PET-OMAD-S (machine-learned potential) gives LaPd2Au [P4/mmm] a C44 of 23.55 GPa, a ν_VRH of 0.402, an aggregate compressional wave velocity V_P of 3.400 km/s, a S-wave velocity of the polycrystalline material of 1.377 km/s and a Debye temperature from elastic constants of 173.8 K.

vdW-DF2 gives Cu3Si2 [R-3m] an atomic volume of 13.9 Å³ per atom.

DFT (LDA) gives tin hafnium oxide (SnHfO3) [R3m, #160] ((0001)-plane biaxial strain: -4.5%) an elastic strain energy of 53.52 meV atom⁻¹ and a mean in-plane stress (negative in compression) of -14.00 GPa.

DFT-r2SCAN predicts that ordered In0.375Ga0.625P0.25As0.75 [R3m, #160] ((0001)-plane biaxial strain: -0.8%) has an elastic strain energy of 1.448 meV atom⁻¹ and a mean in-plane stress (negative in compression) of -1.214 GPa.

DFT-PBEsol gives CaGeO3 [R-3] (remark: without LO-TO splitting) a highest Γ-point phonon frequency of 679 1/cm.

DFT-PBEsol gives SrZnTeO5 [C2/c, #15] an atomic volume of 13.6 Å³ per atom.

DFT-HSE06 gives the Mn-Co compound MnCo [Pm-3m, #221] ((110)-plane biaxial strain: +3.6%) (remark: doubtful) an atomic volume of 14.4 Å³ per atom.

DFT-HSE06 predicts that the Pt-Au compound Pt4Au [I4/m, #87] (remark: doubtful: it relaxed to a cell whose proportions differ from the given one's by over 8%) has a lowest zone-center optical phonon frequency (negative if imaginary) of 84.70 1/cm.

DFT-r2SCAN predicts that the Mg-Ti-Ir compound MgTi2Ir [Fm-3m, #225] has a resistivity ρ at 300 K of 96.9 uOhm cm.

DFT-r2SCAN gives Zn3NCl2I [Pm, #6] an atomic volume of 22.2 Å³ per atom.

PET-OMAD-S (machine-learned potential) gives magnesium cadmium zinc sulfide (Mg2Cd3ZnS6) [C222, #21] a bulk modulus of 61 GPa.

DFT-PBEsol gives BaSrCa2Sb2O [I4mm] (-1.2% biaxial strain in the (001) plane) an elastic strain energy of 2.798 meV atom⁻¹ and a mean in-plane stress (negative in compression) of -1.347 GPa.

PET-MAD-S 1.6 (machine-learned potential) predicts that barium silver bismuth sulfide (BaAgBiS3) [P2_1/m, #11] has a formation energy from the elements of -1.08 eV atom⁻¹.

DFT-r2SCAN gives ZnV2N4 [Fd-3m] (remark: without LO-TO splitting) a highest Γ-point phonon frequency of 803 1/cm.

DFT-r2SCAN gives Sn2Si3C4Ge [R3m] (at 6 GPa) a lowest zone-center optical phonon frequency (negative if imaginary) of 67.63 1/cm.

DFT-HSE06 predicts that ordered In0.25Al0.75As0.25Sb0.75 [R3m, #160] (keeping the InAl3PSb3 lattice) (remark: without LO-TO splitting) has a highest Γ-point phonon frequency of 348 1/cm.